First-principles data

Crystal  Space group  Case  Method  Remark  Result
wurtzite GaN  P63mc  Ru on Ga's site, net spin 1 μB at charge +2 and 0 μB at charge +1  HSE  such barriers missed their lab check, and real ones can be far lower  classical barrier to hole trapping by the defect in charge state +1, from configuration-coordinate curves 0.00 eV; Marcus barrier height for hole trapping at the defect with charge +1 0.00 eV
IGZO  P2/m  Gaᵢ, ordered cation arrangement, net magnetization 0 μB (q = +3), 1 μB (q = +2), local-minimum rather than ground-state structure for q = +3  HSE  the same atoms are lower as another defect; one charge is never the lowest (negative U); from an extrapolated curve; such barriers missed their lab check, and real ones can be far lower  classical electron trapping barrier from configuration-coordinate potential energy curves, defect charge +3 before capture 0.04 eV; electron capture barrier from Marcus theory (initial charge state +3) 0.06 eV; Marcus barrier height for hole trapping at the defect with charge +2 0.84 eV
monoclinic hafnium oxide  -  Pd_{Hf}, spin magnetic moments of 0 and 1 μB in charge states -2 and -3, respectively  r²SCAN  such barriers missed their lab check, and real ones can be far lower  classical electron trapping barrier from configuration-coordinate potential energy curves, defect charge -2 before capture 0.01 eV; electron capture barrier from Marcus theory (initial charge state -2) 0.01 eV
4H-SiC  P63mc  vanadium (V, which isn't a vacancy) on Si's site, on the quasi-cubic site of Si, net spin 0 μB at charge +1 and 1 μB at charge 0  HSE  from an extrapolated curve; such barriers missed their lab check, and real ones can be far lower  classical electron trapping barrier from configuration-coordinate potential energy curves, defect charge +1 before capture 2.11 eV
silicon  -  Sc_{Si}, overall spin moment 0 μB when the defect charge is +1, 1 μB when it is 0, metastable arrangement when it is 0  r²SCAN  it has rearranged away from the named sites; from an extrapolated curve; such barriers missed their lab check, and real ones can be far lower  classical barrier to hole trapping by the defect in charge state 0, from configuration-coordinate curves 0.03 eV
β-Si3N4  P63/m  Ge on N's site, on the N site with 3 Si neighbours at a mean 1.73 Å, net spin 1 μB at charge +2 and 0 μB at charge +1  HSE  one charge is never the lowest (negative U); such barriers missed their lab check, and real ones can be far lower  classical barrier to hole trapping by the defect in charge state +1, from configuration-coordinate curves 0.08 eV; Marcus barrier height for hole trapping at the defect with charge +1 0.09 eV
monoclinic gallium oxide  -  N_{O}, O site surrounded by 4 Ga atoms averaging 2.01 Å away, m_tot(q = 0) = 1 μB, m_tot(q = -1) = 0 μB, q = 0 not in its ground-state configuration  HSE  such barriers missed their lab check, and real ones can be far lower  classical electron trapping barrier from configuration-coordinate potential energy curves, defect charge 0 before capture 0.14 eV; electron capture barrier from Marcus theory (initial charge state 0) 0.23 eV
monoclinic zirconia  -  V_{Zr}, spin magnetic moments of 1 and 0 μB in charge states -3 and -4, respectively  HISS  one charge is never the lowest (negative U); the host also self-traps holes; from an extrapolated curve; such barriers missed their lab check, and real ones can be far lower  classical barrier to hole trapping by the defect in charge state -4, from configuration-coordinate curves 0.11 eV
α-quartz silica  -  Siᵢ, overall spin moment 0 μB when the defect charge is +4, 1 μB when it is +3, metastable arrangement when it is +4  r²SCAN  a lower electronic state was found; one charge is never the lowest (negative U); an unsure charge correction; one vibration describes it poorly; such barriers missed their lab check, and real ones can be far lower  classical barrier to hole trapping by the defect in charge state +3, from configuration-coordinate curves 0.73 eV; Marcus barrier height for hole trapping at the defect with charge +3 0.45 eV
sapphire (alumina)  -  P_{O}, overall spin moment 1 μB when the defect charge is +2, 0 μB when it is +1, metastable arrangement when it is +1  DD-r²SCAN  one charge is never the lowest (negative U); from an extrapolated curve; such barriers missed their lab check, and real ones can be far lower  classical barrier to hole trapping by the defect in charge state +1, from configuration-coordinate curves 1.36 eV